Simulation summary

* NiAl2, thin film exposing the (100) face, slab thickness ca. 13 Å, Miller indices {111} referred to the underlying cubic lattice: LDA workfunction 4.60 eV